Task: estimate the result of a mean-field microkinetic model on optB88-vdW//rev-vdW-DF2 (worse than guessing on published processes) for thermal ALD of CoSi from sequential [Co(iPr-amd)2] and then SiH$_{2}$Cl$_{2}$ pulses on mixed Co/Si-terminated CoSi(100) (doses: 10 Pa for 2 s then 100 Pa for 10 s, with 5 s purges, iPr-amd: N,N'-diisopropylacetamidinate) (remark: this model missed its lab check; growth from the precursor alone may be false; the precursor already loosens a ligand as it lands; the model has no sink for the precursor's carbon, so any that stays limits growth; some by-products' volatility is assumed; self-limited growth, off the film's composition, with solid Si3N4 favoured).
Answer: net growth per cycle (GPC) of Co at 300 °C 1.6 atoms/nm² and net growth per cycle (GPC) of Si at 300 °C 3.1 atoms/nm²

Q: What does a mean-field microkinetic model on RPBE//rev-vdW-DF2 (worse than guessing on published processes) give for thermal atomic layer deposition of CoSi$_{2}$ on the Co/Si-terminated CoSi$_{2}$(110) surface using Co(Me-amd)_2, followed by SiCl$_{4}$ and then H$_{2}$ (doses: 10 Pa for 2 s then 100 Pa for 10 s then 100 Pa for 10 s, with 5 s purges, Me-amd: N,N'-dimethylacetamidinate) (remark: this model missed its lab check; the model has no sink for the precursor's carbon, so any that stays limits growth; no growth of CoSi2; that may be false, as this functional puts deposition too far uphill)?
A: The net growth per cycle (GPC) of Co at 400 °C is 0.00 atoms/nm² and the net growth per cycle (GPC) of Si at 400 °C is 0.00 atoms/nm².